Computed values

Within r²SCAN, SnPt4 in I4/m is found to have a platinum 5d occupation number per atom of 9.1, a normalized first moment of the occupied Pt 5d projected density of states about E_F of -3.27 eV, a tin 5s occupation number per atom of 1.3, a normalized first moment of the occupied Sn 5s projected density of states about E_F of -9.00 eV, a tin 5p occupation number per atom of 2.6 and a normalized first moment of the occupied Sn 5p projected density of states about E_F of -5.05 eV.

Within r2SCAN+rVV10, Ba6Sb2PS in P21/c is found to have a phosphorus 3p occupation number per atom of 5.0, a normalized first moment of the occupied P 3p projected density of states about E_F of -1.95 eV, a sulfur 3p occupation number per atom of 5.5 and a normalized first moment of the occupied S 3p projected density of states about E_F of -3.79 eV.

C3H10I3NO3Pb in C2 was studied in r2SCAN+rVV10, where its iodine 5p occupation number per atom equals 5.4 and its occupied I 5p band center relative to the valence band maximum equals -1.26 eV.

Within r²SCAN, BiRhSe3O9 in P212121 is found to have a selenium 4p occupation number per atom of 2.1, an occupied Se 4p band center relative to the valence band maximum of -5.83 eV, an oxygen 2p occupation number per atom of 4.7 and an occupied O 2p band center relative to the valence band maximum of -3.90 eV.

12R-Mn3CeBa4O12 was studied in r2SCAN+U, where its manganese 3d occupation number per atom equals 4.8, its occupied Mn 3d band center relative to the valence band maximum equals -3.49 eV, its oxygen 2p occupation number per atom equals 5.0 and its occupied O 2p band center relative to the valence band maximum equals -1.96 eV.

CuAuGa in P42/mmc was studied in r²SCAN, where its copper 3d occupation number per atom equals 9.7, its normalized first moment of the occupied Cu 3d projected density of states about E_F equals -3.42 eV, its gold 5d occupation number per atom equals 9.6, its normalized first moment of the occupied Au 5d projected density of states about E_F equals -4.83 eV, its gallium 4s occupation number per atom equals 1.4 and its normalized first moment of the occupied Ga 4s projected density of states about E_F equals -6.45 eV.

Within r²SCAN, Mn2SrAsP in I4mm is found to have a phosphorus 3p occupation number per atom of 4.5 and an occupied P 3p band center relative to the valence band maximum of -3.23 eV.

BaHfGeO5 in C2/c was studied in r²SCAN, where its barium 5p occupation number per atom equals 5.9, its occupied Ba 5p band center relative to the valence band maximum equals -9.94 eV, its hafnium 5d occupation number per atom equals 1.7, its occupied Hf 5d band center relative to the valence band maximum equals -2.71 eV, its germanium 4s occupation number per atom equals 0.5 and its occupied Ge 4s band center relative to the valence band maximum equals -6.74 eV.

Within r²SCAN, Pd2TeO6 in P42/mnm is found to have a palladium 4d occupation number per atom of 8.1, a normalized first moment of the occupied Pd 4d projected density of states about E_F of -4.00 eV, a tellurium 5s occupation number per atom of 1.0, a normalized first moment of the occupied Te 5s projected density of states about E_F of -10.93 eV, a tellurium 5p occupation number per atom of 1.4 and a normalized first moment of the occupied Te 5p projected density of states about E_F of -7.24 eV.

Within r²SCAN, GaMg2Ca3 in Cmmm is found to have a gallium 4s occupation number per atom of 1.7, a normalized first moment of the occupied Ga 4s projected density of states about E_F of -5.71 eV, a gallium 4p occupation number per atom of 3.5 and a normalized first moment of the occupied Ga 4p projected density of states about E_F of -1.24 eV.

Au3Sr2Ge5 in Ibam was studied in r²SCAN, where its gold 5d occupation number per atom equals 9.6, its normalized first moment of the occupied Au 5d projected density of states about E_F equals -5.26 eV, its germanium 4s occupation number per atom equals 1.6, its normalized first moment of the occupied Ge 4s projected density of states about E_F equals -8.52 eV, its germanium 4p occupation number per atom equals 3.0 and its normalized first moment of the occupied Ge 4p projected density of states about E_F equals -3.47 eV.

Pd3MgCa4 in I4/mcm was studied in r²SCAN, where its palladium 4d occupation number per atom equals 9.7 and its normalized first moment of the occupied Pd 4d projected density of states about E_F equals -2.97 eV.